DFT results

[r2SCAN+rVV10] La6RuCl11 (C2/m): calculated band gap = 0.28 eV
[r²SCAN] WFeRhPt (I-4m2): field gradient Vzz (Pt) = -2.13 ×10²¹ V/m², field gradient's asymmetry (Pt) = 0.00
[r²SCAN] L10 VIr: quadrupole coupling size (Ir) = 205 MHz, highest NQR line (Ir) = 102 MHz
[HSE06] Ag2BeGeSe4 (I-4), vanadium at the Ge position: transition level above valence band (0/-1) = 0.53 eV, transition level below conduction band (0/-1) = 1.17 eV
[r2SCAN with spin–orbit coupling] La4FeRu3As4O4 (P-42m): orbital moments (spins along c, Fe) = 0.044 μB
[r2SCAN+rVV10] C4H4Li2O6 (Cc), at 300 K: frequency below which heat is carried in 100 nm grains (50%) = 70 cm-1
[r2SCAN with HSE06 band edges] RbYO2 (R-3m), point defect O(i), growth conditions most conducive to defect formation (remark: further charges may be stable): formation energy with Fermi level at valence band top (charge +2) = 1.37 eV, formation energy with Fermi level at valence band top (charge +1) = 1.07 eV
[r²SCAN] RhPt2Cu (P4/mmm): field gradient Vzz (Pt) = -2.94 ×10²¹ V/m², field gradient's asymmetry (Pt) = 0.84